[transition-state theory on rev-vdW-DF2//r2SCAN+rVV10] amorphous Si3N4 with 4.3 NH2 and 4.3 NH per nm², reaction [C4H7O2]* + MoCl5 → Cl* + [C4H7O2]MoCl4 at a full inhibitor layer of butanoic acid (bound by nPrCOOH + NH2* → C4H7O2* + NH3; 4.3 per nm²), 1.16 nm² cell, gas at 10 Pa (remark: not checked against measurements; a structure isn't fully relaxed; from a constrained structure, not a true saddle; its edge-sharing tetrahedra may be unusually reactive; its electronic state is in doubt; one patch of a glass that a learned potential made; other bonds change too; the final products' energy is unknown; the slab has a lower form; with estimated vibrations): log10(net TOF / s⁻¹) at 250 °C, without competing reactions = -38.0, log10(net TOF / s⁻¹) at 400 °C, without competing reactions = -30.0, log10(net TOF / s⁻¹) at 550 °C, without competing reactions = -24.9
[transition-state theory on HSE06-D3(BJ)//r2SCAN+rVV10] Cl-capped silicon (100)-(2×1) surface, one Cl on each atom of the dimers, reaction Cl* + B2H6 → H* + B2H5Cl, 1.18 nm² cell, gas at 10 Pa (remark: r2SCAN+rVV10 missed its lab check on sticking probabilities): log10(net TOF / s⁻¹) at 150 °C, without competing reactions = -18.6, log10(net TOF / s⁻¹) at 250 °C, without competing reactions = -14.8, log10(net TOF / s⁻¹) at 350 °C, without competing reactions = -12.2, log10(net TOF / s⁻¹) at 450 °C, without competing reactions = -10.3
[transition-state theory on optB88-vdW//r2SCAN+rVV10] amorphous SiO2 with 4.1 OH/nm², reaction [C2H3O2]* + Hf(MeCp)2Me(OMe) → Me* + [C2H3O2]Hf(MeCp)2(OMe) (Hf(MeCp)2Me(OMe) = methoxo(methyl)bis(methylcyclopentadienyl)hafnium) at a full inhibitor layer of acetic acid (bound by AcOH + OH* → C2H3O2* + H2O; 3.4 per nm²), 1.45 nm² cell, gas at 10 Pa (remark: not checked against measurements; an unconfirmed saddle; one patch of a glass that a learned potential made; the separated products may be too high; the slab has a lower form; with estimated vibrations): log10(net TOF / s⁻¹) at 150 °C, without competing reactions = -13.6, log10(net TOF / s⁻¹) at 250 °C, without competing reactions = -11.7, log10(net TOF / s⁻¹) at 350 °C, without competing reactions = -10.3
[transition-state theory on rev-vdW-DF2//r2SCAN+rVV10] clean (0001) surface of ruthenium, reaction RuO4 → RuO3* + O* at a full inhibitor layer of thiophene (bound by thiophene → C4H4S*; 2.5 per nm²), 1.57 nm² cell, gas at 10 Pa (remark: not checked against measurements; an unconfirmed saddle; other bonds change too; with estimated vibrations): log10(net TOF / s⁻¹) at 150 °C, without competing reactions = 4.0, log10(net TOF / s⁻¹) at 250 °C, without competing reactions = 3.5, log10(net TOF / s⁻¹) at 350 °C, without competing reactions = 3.1
[transition-state theory on optB88-vdW//r2SCAN+rVV10] amorphous HfO2 with 6.7 OH/nm², reaction O-H* + SiPh(OMe)3 → O-SiPh(OMe)2* + MeOH (SiPh(OMe)3 = trimethoxy(phenyl)silane), 1.19 nm² cell, gas at 10 Pa (remark: r2SCAN+rVV10 missed its lab check on sticking probabilities; includes a surface proton's move; one patch of a glass that a learned potential made; the saddle covers only part of the step): log10(net TOF / s⁻¹) at 150 °C, without competing reactions = 4.2, log10(net TOF / s⁻¹) at 250 °C, without competing reactions = 4.1, log10(net TOF / s⁻¹) at 350 °C, without competing reactions = 3.1, log10(net TOF / s⁻¹) at 450 °C, without competing reactions = 2.1
[transition-state theory on optB88-vdW//r2SCAN+rVV10] bare WC(0001), ending in W, reaction aniline → NHPh* + H* (by N-H scission), 0.88 nm² cell, gas at 10 Pa (remark: r2SCAN+rVV10 missed its lab check on sticking probabilities; assumes that the H is carried off): log10(net TOF / s⁻¹) at 150 °C, without competing reactions = 4.1, log10(net TOF / s⁻¹) at 250 °C, without competing reactions = 4.4, log10(net TOF / s⁻¹) at 350 °C, without competing reactions = 4.3, log10(net TOF / s⁻¹) at 450 °C, without competing reactions = 4.3
[transition-state theory on r2SCAN+rVV10] amorphous WO3 with 4.1 OH per nm² (a model of tungsten's native oxide), reaction O-H* + MoCl5 → O-MoCl4* + HCl at a full inhibitor layer of butylphosphonic acid (bound by BuPO3H2 + OH* → PC4H10O3* + H2O; 1.4 per nm²), 1.46 nm² cell, gas at 10 Pa (remark: not checked against measurements; from a constrained structure, not a true saddle; one patch of a glass that a learned potential made; the products lie above the transition state; the separated products may be too high; with estimated vibrations): log10(net TOF / s⁻¹) at 250 °C, without competing reactions = -3.8, log10(net TOF / s⁻¹) at 400 °C, without competing reactions = -2.5, log10(net TOF / s⁻¹) at 550 °C, without competing reactions = -1.8
[transition-state theory on rev-vdW-DF2//r2SCAN+rVV10] bare Pt(111), reaction HfCl4 → HfCl3* + Cl* at a full inhibitor layer of bis(dimethylamino)dimethylsilane (bound by SiMe2(NMe2)2 → SiC6H17N2* + ½ H2; 1.2 per nm²), less one molecule per cell,, 1.67 nm² cell, gas at 10 Pa (remark: not checked against measurements; an unconfirmed saddle; the product can fall back, so it assumes a further step that takes 1 s; with estimated vibrations): log10(net TOF / s⁻¹) at 150 °C, without competing reactions = -2.0, log10(net TOF / s⁻¹) at 250 °C, without competing reactions = -1.5, log10(net TOF / s⁻¹) at 350 °C, without competing reactions = -1.1
[transition-state theory on HSE06-D3(BJ)//r2SCAN+rVV10] amorphous Al2O3 with 7.2 OH per nm², reaction [C2F3O2]* + MoO2Cl2 → Cl* + [C2F3O2]MoO2Cl* at a full inhibitor layer of CF3COOH (bound by CF3COOH + OH* → C2O2F3* + H2O; 3.6 per nm²), less one molecule per cell,, 1.11 nm² cell, gas at 10 Pa (remark: not checked against measurements; in the adsorbed product the ligand only bridges to the surface; one patch of a glass that a learned potential made; the product can fall back, so it assumes a further step that takes 1 s; the slab has a lower form; with estimated vibrations): log10(net TOF / s⁻¹) at 250 °C, without competing reactions = -16.0, log10(net TOF / s⁻¹) at 400 °C, without competing reactions = -15.7, log10(net TOF / s⁻¹) at 550 °C, without competing reactions = -15.5
[transition-state theory on rev-vdW-DF2//r2SCAN+rVV10] clean (111) surface of copper, reaction [C5H7O2]* + Ta(NMe2)5 → NMe2* + [C5H7O2]Ta(NMe2)4* (Ta(NMe2)5 = pentakis(dimethylamido)tantalum) at a full inhibitor layer of acetylacetone (enol) (bound by Hacac → C5H7O2* + ½ H2; 2.7 per nm²), 1.48 nm² cell, gas at 10 Pa (remark: not checked against measurements; a product has no bond to the surface, and might desorb; from a constrained structure, not a true saddle; with estimated vibrations): log10(net TOF / s⁻¹) at 150 °C, without competing reactions = -13.7, log10(net TOF / s⁻¹) at 250 °C, without competing reactions = -11.4, log10(net TOF / s⁻¹) at 350 °C, without competing reactions = -9.9
[transition-state theory on optB88-vdW//r2SCAN+rVV10] amorphous TiO2 with 4.1 OH/nm², reaction [C4H9O3P]H* + MoO2Cl2 → [C4H9O3P]MoO2Cl* + HCl at a full inhibitor layer of butylphosphonic acid (bound by BuPO3H2 + OH* → PC4H10O3* + H2O; 3.4 per nm²), 1.46 nm² cell, gas at 10 Pa (remark: not checked against measurements; a chelated product may be lower; from a constrained structure, not a true saddle; one patch of a glass that a learned potential made; the products lie above the transition state; the separated products may be too high; with estimated vibrations): log10(net TOF / s⁻¹) at 250 °C, without competing reactions = -0.8, log10(net TOF / s⁻¹) at 400 °C, without competing reactions = -0.2, log10(net TOF / s⁻¹) at 550 °C, without competing reactions = 0.2
[transition-state theory on HSE06-D3(BJ)//r2SCAN+rVV10] Cu native-oxide surrogate, Cu2O(100) with 5.6 bridging OH per square nanometer, reaction [C6H6N]* + HfCl4 → Cl* + [C6H6N]HfCl3 at a full inhibitor layer of aniline (bound by aniline + OH* → C6H6N* + H2O; 4.2 per nm²), 1.43 nm² cell, gas at 10 Pa (remark: not checked against measurements; from a constrained structure, not a true saddle; in the adsorbed product the ligand only bridges to the surface; with estimated vibrations): log10(net TOF / s⁻¹) at 150 °C, without competing reactions = -12.7, log10(net TOF / s⁻¹) at 250 °C, without competing reactions = -10.3, log10(net TOF / s⁻¹) at 350 °C, without competing reactions = -8.7